With PET-OMat-S (machine-learned potential), we obtain for Ru2AgCu5 [P3m1] a volume of 13.2 Å³ per atom.
Calculations on BaSiF6 [R-3] with r²SCAN (remark: doubtful) yield a hole effective mass (harmonic mean over directions) of 3.143 m0.